compound & space group & case & functional & remark & result & measured \\
\hline
cubic ZrO2 & - & - & DFT (r2SCAN) & - & mass density 6.199 g/cm3; mean NN distance 2.205 angstrom; a 5.092 angstrom; shortest Zr nearest-neighbor distance 2.205 angstrom & density = 6.09 g/cm³ (cubic, theoretical (fully dense)), a = 5.07 Å (fluorite) \\
Sc3ZrCu2 & P4/mmm & +2.4% equibiaxial strain in (001) & PET-OMat-S (machine-learned potential) & - & atomic volume 20 Å3/atom & - \\
BaMgPdCd & R3m & - & hybrid DFT (HSE06) & without LO-TO splitting & highest phonon wavenumber at q = 0 (without LO–TO splitting) 241 cm⁻¹ & - \\
Mg4CdZnO6 & P-3m1 & -2.4% uniaxial strain parallel to [0001] & DFT (r2SCAN) & doubtful: the k-mesh, or the interpolation on it, may be too coarse & lattice thermal conductivity κ_L along c at 300 K 7.637 W m⁻¹ K⁻¹ & - \\
stannite Cu2CdGeTe4 & - & keeping the Cu2ZnGeTe4 lattice & DFT (r2SCAN) & - & theoretical bandgap 0.2 eV & - \\
Cs2HgPo2 & C2/m & +1.5% uniaxial strain along [001], other dimensions held & hybrid DFT (HSE06) & - & theoretical bandgap 1.5 eV & - \\
LiTaF6 & Fm-3m & keeping the LiVF6 lattice & DFT (r2SCAN) & - & lowest zone-centre optic mode frequency (negative when imaginary) -92.22 cm⁻¹; average high-frequency dielectric constant 2.077; directionally averaged long-wavelength refractive index 1.441; birefringence n_∥ − n_⊥ relative to the optic axis 0.000 & - \\
TiCuGe & P-62m & keeping the TiPdGe lattice & LAK & - & density of states N(E) averaged over approximately E_F ± 0.2 eV 0.934 states/eV per atom & - \\
AgZnAlTe3 & Cm & - & hybrid DFT (HSE06) & - & theoretical bandgap 1.5 eV & - \\
InGaTe & P3m1 & -2% uniaxial strain parallel to [0001] & DFT (r2SCAN) & - & lowest zone-centre optic mode frequency (negative when imaginary) 64.74 cm⁻¹ & - \\
Ti2MoS5Se & Cm & - & r2SCAN+D3(BJ) & without LO-TO splitting & highest phonon wavenumber at q = 0 (without LO–TO splitting) 405 cm⁻¹ & - \\
NiCu & Pm-3m & - & DFT (r2SCAN) & without LO-TO splitting & highest phonon wavenumber at q = 0 (without LO–TO splitting) 273 cm⁻¹ & - \\